First-principles data

TeO2(101) (paratellurite type) with an Au(001) overlayer
functional: r2SCAN+rVV10
remark: this method failed a lab check: a work of adhesion's change between two substrates
ideal work of separation: 0.600 J m⁻²
adhesion energy W_ad (capped at twice the metal's surface energy): 0.602 J m⁻²
Young contact angle θ_Y: 125 deg

cubic Au(100) deposited on cubic MgSe(100)
functional: r2SCAN+rVV10
remark: this method failed a lab check: work of separation
ideal work of separation: 0.878 J m⁻²

cubic Co2MnGe(100) deposited on orthorhombic PdSe2(001)
functional: r2SCAN+rVV10
remark: this method failed a lab check: work of separation
ideal work of separation: 2.18 J m⁻²

cubic Al(111) deposited on TiO2(110) [P42/mnm], lattice match 3
functional: r2SCAN+rVV10
remark: this method failed a lab check: work of separation
ideal work of separation: 1.10 J m⁻²